TlOCN [Ima2]
functional: r2SCAN, averaged at 300 K
avg. mh*: 0.78 m_e

PbTl₂Se₂ [R3̄m]
functional: r2SCAN+rVV10, averaged at 300 K
avg. mh*: 0.14 m_e

scheelite-type YAsO₄
functional: r2SCAN, averaged at 300 K
avg. mh*: 3.74 m_e

ordered CrSI₀.₅Br₀.₅ [Pmm2]
functional: r2SCAN+rVV10, averaged at 300 K
avg. mh*: 1.27 m_e

C₂H [R3̄m]
functional: a calculation of effective masses (r2SCAN on HSE06+D3's structure, without spin-orbit coupling)
avg. mh*: 0.73 m_e
DOS effective mass of electrons mde: 0.57 m_e
electron effective mass in the lightest direction: 0.16 m_e
largest principal value of the conduction-band effective mass tensor: 1.11 m_e
energy separation to the next conduction band at the CBM: 4.20 eV
density of states effective mass of holes mdh: 3.31 m_e

ZrGeTe3Se [Pnma]
functional: r2SCAN+rVV10, averaged at 300 K
avg. mh*: 0.49 m_e

CdAgPS₄ [I4̄]
functional: r2SCAN+rVV10, averaged at 300 K
avg. mh*: 0.978 m_e

YOBr [P4/nmm]
functional: r2SCAN+rVV10, averaged at 300 K
avg. mh*: 1.67 m_e